Computed values

According to r²SCAN+rVV10, BaInN (C2/m, #12) has a plasma energy of 2.02 eV, an rms Fermi velocity ⟨v_F²⟩^(1/2) of 4.03 ×10⁵ m/s, an interconnect figure of merit ρλ of 51.8 ×10⁻¹⁶ Ω m², a min. plasma freq. of 1.09 eV, a plasma frequency along the direction where it is highest of 2.39 eV and a ρ_0λ along the best axis of 36.7 ×10⁻¹⁶ Ω m².
At the DFT (r2SCAN) level, V4Fe5Al (P4/mmm, #123) shows a plasma energy of 3.14 eV, an rms Fermi velocity ⟨v_F²⟩^(1/2) of 2.82 ×10⁵ m/s, an interconnect figure of merit ρλ of 16.2 ×10⁻¹⁶ Ω m², a min. plasma freq. of 0.38 eV, a plasma frequency along the direction where it is highest of 3.84 eV and a ρ_0λ along the best axis of 10.9 ×10⁻¹⁶ Ω m².